Simulation summary

r2SCAN+rVV10 gives the band of the rock of CH3 bonded to Si (the higher in wavenumber of 2 such; 2 modes per cell) at the reacting site after the step O-H* + SiMe2(NMe2)2 → O-SiMe2(NMe2)* + HNMe2 on α-cristobalite SiO2(101) surface with 4.9 single silanol groups per nm² (1.6 nm² cell) (remark: such values missed their lab check in r2SCAN+rVV10; the product may have lower forms) a min. harmonic freq. in the band of 840 cm^-1, a highest harmonic frequency in the band of 859 cm^-1, a harmonic wavenumber ν̃ probed by a surface-normal electric field of 858 cm^-1 and a harmonic vibrational frequency (E ∥ surface) of 843 cm^-1.
DFT-r2SCAN predicts that an O vacancy in a stack of orthorhombic Hf0.5Zr0.5O2 between W(001) electrodes with 6.0 more O per nm² (7.1 Å from the electrode's outer plane at interface 1, in the orthorhombic Hf0.5Zr0.5O2, at a site bonded to 1 Hf + 2 Zr, 7.5×10¹³ per cm²) (remark: one site in one model; only metastable here; not checked against measurements) has a formation energy at the metal gate Fermi level, chemical potential from O2 molecules of 6.29 eV, a gettering energy of this site's O into interior interstitial sites of the electrode (negative = favorable) of 6.19 eV and an energy cost of taking O from this site to the nearer interface (negative = energy gain) of 2.11 eV.
r2SCAN + T-matrix and Boltzmann transport gives P on Ga's site in zinc-blende GaAs (space group F-43m) (charge +2, no free-carrier scattering, 1e20 defects/cm³) (remark: this method missed its lab check on dopants that give free carriers; the defect's scattering is probably a little low) a phonon thermal conductivity at 200 K of 48.1 W/(m K), a phonon thermal conductivity at 400 K of 24.5 W/(m K) and a phonon thermal conductivity at 600 K of 16.3 W/(m K).
rev-vdW-DF2 predicts that the reaction AlHF2* → AlF2* + H* on Al/Ni-terminated NiAl(110) has an Al-H bond length in the transition state (breaking bond) of 2.48 angstrom, a ν‡ (magnitude of the imaginary frequency, fixed slab) of 233 cm^-1, a Q_ads^TS (Bader, net) of -0.18 e and a ΔZPE‡ (forward) of -0.05 eV.